4H-SiC (space group P63mc), P on Si's site next to a vacancy of C, 4H polytype, charge +2, spin 1/2, on the quasi-cubic site of C and the quasi-cubic site of Si, about C3v symmetry, nucleus: Si with 4 C at 1.87 to 1.93 Å, 3.05 Å from the atom with the most spin, mean of 3 alike by PBEsol on HSE06 geometries → net spin on the atom (in its Voronoi cell) 0.020 electrons
baddeleyite (ZrO2), Cu on the Zr site, charge -3, atom: Zr with 7 O at 1.95 to 2.32 Å, 4.1 Å from the defect by HSE06 ΔSCF on r2SCAN geometries (remark: such values missed their lab check, which had only other elements) → core-level Zr 3d binding-energy shift (relative to the perfect crystal) -0.88 eV
the reaction AlH(CH3)2* → AlH(CH3)* + CH3* on Al/Sc-terminated Al3Sc(111) precovered with 16.4 Al per nm², 1.16 nm² cell by RPBE//rev-vdW-DF2 (remark: the surface itself rearranges; counts from the reactant's rearranged layer) → energy of the transition state relative to the gas-phase reactant -0.48 eV, energy of the transition state less that on the clean surface, both relative to the gas -0.03 eV
amorphous HfO2 with 6.7 OH per nm², C atom (bonded to H, O and C) of intact adsorbed benzaldehyde, coverage 0.84 per nm² by r2SCAN on r2SCAN+rVV10 geometries (remark: one small patch, and a learned potential made the glass; less sure, as electrons probably drifted into a level that the hole pulls down) → Bader charge of C (with the core hole, counting its charge) -0.18 e, adsorbate's gain of Bader electrons with the core hole (which overstates the charge transfer) 0.29
fragmentation of a free SrI molecule into Sr⁺ + I⁻ by inelastic electron scattering by r2SCAN-D4//ωB97X-D3(BJ) (remark: not checked against measurements; the neutral has a lower form) → thermochemical threshold energy at 0 K 5.66 eV
gaseous Mo(NtBu)2, name: bis(tert-butylimido)molybdenum by PBE0-D3(BJ)//ωB97X-D3(BJ) (remark: the singlet is spin-contaminated, so the true gap may differ much; a ground state's spin is unsure) → electronic energy of the singlet relative to the triplet 0.08 eV
amorphous ternary oxide containing gallium and zinc in a mole ratio of 5 to 1, Zn atom (neighbours O at 1.90, 1.96, 1.98 and 2.06 Å; nearest metal Zn at 3.00 Å; 2.45 Å from the defect) at an O vacancy holding two H (charge +1; as unbonded H and H on metal; the missing O was bonded to 3 Ga; nearest metals Ga at 1.7 Å, Ga at 2.1 Å, Ga at 2.5 Å, Ga at 3.0 Å and Ga at 3.4 Å) by r²SCAN (remark: a learned potential made the glass; the isotropic part lacks core polarization; this form is never the stable one in HSE06) → isotropic ⁶⁷Zn hyperfine coupling -16.1 MHz, principal ⁶⁷Zn hyperfine value (smallest in size) -14.9 MHz, principal ⁶⁷Zn hyperfine value (middle in size) -16.3 MHz, principal ⁶⁷Zn hyperfine value (largest in size) -17.1 MHz
α-quartz SiO2 (space group P3221), Ge on Si's site next to interstitial F, charge 0, spin 1/2, about C1 symmetry, nucleus: F with 1 Ge at 1.82 Å and 1 O at 2.02 Å, part of the defect, 2.02 Å from the atom with the most spin by HSE06 (remark: HSE06, which gave the structure, may spread the hole too far; in a test radical the isotropic part was over 25% off the all-electron value) → isotropic ¹⁹F hyperfine coupling a 292 MHz, axial ¹⁹F hyperfine coupling b (A∥ = a + 2b) 469 MHz
the gas-phase dissociative ionization e⁻ + BCl3(OMe2) → BCl3⁺ + Me2O + 2 e⁻ by PBE0-D3(BJ)//ωB97X-D3(BJ) (remark: not checked against measurements) → thermochemical threshold energy at 0 K 11.71 eV
InGaZnO4 (space group P2/m, no. 10), N on the O site, Ga and Zn ordered in rows, charge 0, spin 1/2, on the O site with 2 Ga and 2 Zn at a mean 2.03 Å, about Cs symmetry, nucleus: Zn with 4 O at 1.95 to 1.99 Å, 2.5 Å from the atom with the most spin by DD-PBE0 on HSE06 geometries (remark: the isotropic part lacks core polarization) → isotropic ⁶⁷Zn hyperfine coupling a -16.5 MHz, axial ⁶⁷Zn hyperfine coupling b (A∥ = a + 2b) 2.49 MHz
Ru(0001) with O adatoms occupying 25% of the hcp hollow sites in a (2×2) array, reaction RuCp2 → Ru(C5H5)* + C5H5* (RuCp2 = bis(cyclopentadienyl)ruthenium), 1.01 nm² cell by RPBE//r2SCAN+rVV10 (remark: r2SCAN+rVV10 missed its lab check on barriers; the saddle covers only part of the step) → activation barrier (from the adsorbed state) 1.77 eV, transition-state energy (relative to the separated reactants) 2.20 eV
gas-phase reaction GaMe2(NEt2) → GaMe2 + NEt2 by a collision-limit estimate on CCSD(T)//PBE0-D3(BJ) (remark: not checked against measurements) → log10 of an upper bound on the high-pressure rate constant in s⁻¹ (200 °C) -18.2, log10 of an upper bound on the high-pressure rate constant in s⁻¹ (300 °C) -11.6, log10 of an upper bound on the high-pressure rate constant in s⁻¹ (400 °C) -6.9
Al2Ti (space group Cmmm), with the a axis shorter than b by TASK (remark: not checked against measurements) → product ρλ of resistivity and mean free path (constant mean free path, along a) 14.8 ×10⁻¹⁶ Ω m², product ρλ of resistivity and mean free path (constant mean free path, along b) 20.0 ×10⁻¹⁶ Ω m², product ρλ of resistivity and mean free path (constant mean free path, along c) 23.8 ×10⁻¹⁶ Ω m², product ρλ of resistivity and mean free path (constant mean free path, averaged over directions) 18.8 ×10⁻¹⁶ Ω m²
formation of Ta* and cyclo[CCHCHCHCH]* from Ta(cyclo[CCHCHCHCH])* on the TaSi2(10-12) surface terminated by Si atoms by harmonic transition-state theory on RPBE//rev-vdW-DF2 → log10 of the forward rate constant in s⁻¹ (200 °C) -19.1, log10 of the forward rate constant in s⁻¹ (300 °C) -13.4, log10 of the forward rate constant in s⁻¹ (400 °C) -9.3, log10 of the backward rate constant in s⁻¹ (300 °C, per site at unit coverages) 4.6
clean Mo(110) surface, reaction Mo(NtBu)2(NMe2)2 → Mo(NtBu)2(NMe2)* + NMe2* (Mo(NtBu)2(NMe2)2 = bis(tert-butylimido)bis(dimethylamido)molybdenum) at a full inhibitor layer of ethanol (bound by EtOH → C2H5O* + ½ H2; 5.9 per nm²), 1.54 nm² cell by rev-vdW-DF2//r2SCAN+rVV10 (remark: not checked against measurements; a product has no bond to the surface, and might desorb; the inhibitors move aside, over an unknown barrier) → reaction energy (from the separated reactants to the adsorbed products) 1.03 eV
CH2CCCHCH2CHC adsorbed on the Ir(111) surface by RPBE//rev-vdW-DF2 (remark: the same calculation in rev-vdW-DF2 missed its lab check) → formation energy (against CH4(g) and H2(g)) 8.62 eV